Computed values

| crystal | space group | case | theory | remark | result |
|---|---|---|---|---|---|
| In4NAs2Sb | No. 160 | neutral missing In atom (next to 1 As and 3 Sb), 32-atom supercell | LDA | - | density of states within about 0.4 eV of the Fermi level 0.281 states/eV per atom |
| Cd2Hg2SeTe3 | Amm2 | Sb substituting for Te (site 2 of 2), 1 in 12 | GGA-PBEsol | - | calculated gap between filled and empty levels 0.000 eV |
| ordered Ga0.75Al0.25As | No. 160 | neutral missing Al atom (site 1 of 2), 48-site supercell, all Δμ = 0 relative to the elemental phases | LDA | doubtful: it includes the strain energy of another functional's geometry | formation energy 3.98 eV |
| Ca8PtIn2 | C2/m | - | SevenNet-0 (machine-learned potential) | - | formation energy -0.42 eV per atom |
| Ge3C5 | Cm | - | GGA-PBEsol | - | calculated band gap 0.87 eV |
| Ni6In2SnSb | No. 187 | Pt substituting for Ni (next to 2 In, 6 Ni and 3 Sb), sublattice concentration 1/24 | GGA-PBEsol | - | substitution energy 0.54 eV |
| Pt2Fe2NiSi2 | Cm | - | SevenNet-0 (machine-learned potential) | - | volume 12.8 Å³ per atom |
| MoSiC2 | No. 160 | neutral missing C atom (next to 3 Mo and 1 Si), 32-atom supercell | GGA-PBEsol | - | density of states within about 0.4 eV of the Fermi level 0.404 states/eV per atom |
| (001)-oriented ScIrGa surface | No. 62 | slab thickness = 11.2 Å | PET-OMat-S (machine-learned potential) | - | surface energy 1.65 J/m² |
| Sr3NiPtO6 | No. 167 | neutral F interstitial, 44-atom supercell | HSE | doubtful: the result may owe much to the strain of another method's geometry | calculated widest gap near the Fermi level 3.280 eV; calculated gap between filled and empty levels 0.157 eV |
| SrLaAsSe | R3m | P substituting for Se, 1 in 7 | GGA-PBEsol | doubtful | net spin moment of the cell 0.242 μB; largest spin moment on one atom 0.028 μB |
| rock-salt TiN | Fm-3m | Sb substituting for Ti, 1 in 27 | GGA-PBEsol | - | density of states within about 0.4 eV of the Fermi level 0.387 states/eV per atom |